First-principles data

When PbBrCl3 (P2_1/m) is calculated with r2SCAN+rVV10, the ΔEf is -0.87 eV/atom.
We ran r²SCAN on LiMnSb (P-3m1) and found that its ΔEf is -0.41 eV/atom.
When Mn8Al3B6 (Cmmm) (no spin) is calculated with r²SCAN, the ΔEf is -0.16 eV/atom.
When LaPd2H2 (P6/mmm) is calculated with r²SCAN, the ΔEf is -0.60 eV/atom.